Computed values

Formula & Case & Functional & Remark & Result \\
\hline
tetragonal (P42/nmc) HfO2 with La on 6.25% of the cation sites and compensating vacancies on 1.56% of the O sites & clamped to the polar phase's (111) plane at -3% biaxial strain, in its own lowest orientation, one quasi-random Hf30La2O63 cell & r²SCAN & the same calculation in r2SCAN+rVV10 missed its lab check; the tetragonal cell is distorted, and is tetragonal only on average & mean static permittivity (at fixed strain) 33.1; static permittivity normal to the film (at fixed strain, with its fourfold axis at about 55° to the film's normal) 40.9; lowest principal static permittivity (at fixed strain) 26.3; middle principal static permittivity (at fixed strain) 28.5; highest principal static permittivity (at fixed strain) 44.5 \\
barium-doped tetragonal HfO2 (space group P42/nmc) with Ba on 3.12% of its cation sites and compensating vacancies on 1.56% of its O sites & epitaxially strained to the (001) plane of the polar phase at +2% biaxial strain, in its own lowest-energy orientation, single Hf31BaO63 SQS & LDA & the same calculation in r2SCAN+rVV10 missed its lab check; the tetragonal cell is distorted, and is tetragonal only on average & mean static permittivity (at fixed strain) 33.8; static permittivity normal to the film (at fixed strain, with its fourfold axis in the film's plane) 33.7; lowest principal static permittivity (at fixed strain) 24.4; middle principal static permittivity (at fixed strain) 29.8; highest principal static permittivity (at fixed strain) 47.1 \\
perovskite LaAlO3 & (001) film at +1% biaxial strain, space group Imma, pseudocubic axes a ≤ b, single domain at 0 K and fixed strain & r²SCAN+rVV10 with PBEsol's Born charges and ε∞ & not checked against measurements & mean static permittivity 27.4; static permittivity normal to the film 24.9; static permittivity along a 28.7; static permittivity along b 28.7; static permittivity along c 24.9 \\
Al-doped m-Hf0.5Zr0.5O2 (P21/c), 6.25 cat% Al, with 1.56% compensating O vacancies & epitaxially strained to the (111) plane of the polar phase at +3% biaxial strain, in its own lowest-energy orientation, single Hf15Zr15Al2O63 SQS & r²SCAN & not checked against measurements & mean static permittivity (at fixed strain) 20.0; static permittivity normal to the film (at fixed strain, with its long axis at about 55° to the film's normal, its twofold axis at about 55° to the film's normal and the normal within its obtuse angle) 19.1; mean optical permittivity 4.70; lowest principal static permittivity (at fixed strain) 16.3; middle principal static permittivity (at fixed strain) 20.0; highest principal static permittivity (at fixed strain) 23.6 \\
Sc-doped m-Hf0.5Zr0.5O2 (P21/c), 6.25 cat% Sc, with 1.56% compensating O vacancies & epitaxially strained to the (111) plane of the polar phase at +2% biaxial strain, in its own lowest-energy orientation, single Hf15Zr15Sc2O63 SQS & r²SCAN+rVV10 & not checked against measurements & mean static permittivity (at fixed strain) 19.4; static permittivity normal to the film (at fixed strain, with its long axis at about 55° to the film's normal, its twofold axis at about 55° to the film's normal and the normal within its obtuse angle) 19.8; mean optical permittivity 4.83; lowest principal static permittivity (at fixed strain) 16.7; middle principal static permittivity (at fixed strain) 20.2; highest principal static permittivity (at fixed strain) 21.3 \\
perovskite-type SrTiO3/CaTiO3 superlattice with (111) interfaces & 3 and 1 cation planes in turn, stress-free, space group P1, pseudocubic axes a ≤ b ≤ c, single domain at 0 K and fixed strain & r²SCAN+rVV10 with PBEsol's Born charges and ε∞ & this method missed its lab check; functionals disagree over twofold along one direction; functionals disagree on how polar it is; the cell is polar, so this may be a frozen ferroelectric's response; omits the quantum motion that keeps real SrTiO3 non-polar & mean static permittivity 175; static permittivity normal to the layers 130; static permittivity along a 172; static permittivity along b 165; static permittivity along c 187 \\
t-Hf0.5Zr0.5O2 (space group P42/nmc) with uncompensated vacancies on 3.12% of the O sublattice & epitaxially strained to the (111) plane of the polar phase at +2% biaxial strain, in its own lowest-energy orientation, single Hf16Zr16O62 SQS & r²SCAN & the same calculation in r2SCAN+rVV10 missed its lab check; the tetragonal cell is distorted, and is tetragonal only on average & mean static permittivity (at fixed strain) 33.1; static permittivity normal to the film (at fixed strain, with its fourfold axis at about 55° to the film's normal) 31.8; lowest principal static permittivity (at fixed strain) 19.0; middle principal static permittivity (at fixed strain) 38.6; highest principal static permittivity (at fixed strain) 41.8 \\
polar orthorhombic (Pca21) ZrO2 with In on 6.25% of the cation sites and compensating vacancies on 1.56% of the O sites & stress-free, one quasi-random Zr30In2O63 cell & LDA & - & mean static permittivity (at fixed strain) 24.3; static permittivity along the long axis a (at fixed strain) 20.8; static permittivity along b (at fixed strain) 25.8; static permittivity along the polar axis c (at fixed strain) 26.4 \\
polar Pca2₁ ZrO2 containing Er on 6.25% of cation sites together with compensating O-site vacancies on 1.56% of O sites & film orientation (001), 0% biaxial strain, Zr30Er2O63 simulation cell, one quasi-random structure & r²SCAN & not checked against measurements & mean static permittivity (at fixed strain) 25.9; static permittivity normal to the film (at fixed strain) 28.7; mean optical permittivity 4.95; static permittivity along the long axis a (at fixed strain) 21.6; static permittivity along b (at fixed strain) 27.3; static permittivity along the polar axis c (at fixed strain) 28.7 \\
Sr-doped m-HfO2 (P21/c), 6.25 cat% Sr, with 3.12% compensating O vacancies & epitaxially strained to the (001) plane of the polar phase at +2% biaxial strain, in its own lowest-energy orientation, single Hf30Sr2O62 SQS & r²SCAN+rVV10 & not checked against measurements & mean static permittivity (at fixed strain) 17.7; static permittivity normal to the film (at fixed strain, with its long axis in the film's plane and its twofold axis in the film's plane) 19.3; mean optical permittivity 4.45; lowest principal static permittivity (at fixed strain) 15.3; middle principal static permittivity (at fixed strain) 18.2; highest principal static permittivity (at fixed strain) 19.5 \\
Gd-doped m-ZrO2 (P21/c), 6.25 cat% Gd, with 1.56% compensating O vacancies & relaxed lattice parameters and positions (zero stress), one Zr30Gd2O63 SQS, no configurational averaging & r²SCAN & - & mean static permittivity (at fixed strain) 19.9; lowest principal static permittivity (at fixed strain) 16.9; middle principal static permittivity (at fixed strain) 20.5; highest principal static permittivity (at fixed strain) 22.2 \\
polar orthorhombic (Pca21) Hf0.5Zr0.5O2 with Ti on 12.5% of the cation sites & stress-free, one quasi-random Hf14Zr14Ti4O64 cell & r²SCAN & - & mean static permittivity (at fixed strain) 29.3; static permittivity along the long axis a (at fixed strain) 23.5; static permittivity along b (at fixed strain) 32.0; static permittivity along the polar axis c (at fixed strain) 32.5 \\